crystal	space group	system	theory	density of states N(E) averaged over approximately E_F ± 0.2 eV [states/eV per atom]	max. atomic spin moment m_s [μ_B]	maximum absolute local orbital moment [μ_B]
NpCuSbO	P4/nmm	applied [110]–[001] shear of +5.4%	r2SCAN+SOC	0.794	3.302	1.544